DFT results

DFT-r2SCAN run on amorphous form of InGaZnO4, Ga atom (bonded to 4 O; 2.78 Å from the defect) at interstitial H (charge -1; as a hydroxyl; nearest metals Ga at 2.5 Å, Ga at 2.5 Å, Ga at 2.8 Å, Ga at 2.9 Å and In at 3.0 Å) (remark: not checked against measurements; a learned potential made the glass; metals trap two of the electrons, and in HSE06 such forms are almost never as stable as charge +1; includes a lasting rearrangement of the glass; without the cell's charged background, about 0.2 eV higher per unit of positive charge; with the core hole its sign may differ) finished: Ga 1s binding energy shift in the initial-state approximation, relative to the Ga mean in the pristine film = -0.44 eV, initial-state ΔBE(Ga 1s) vs. the same atom without the defect = -0.26 eV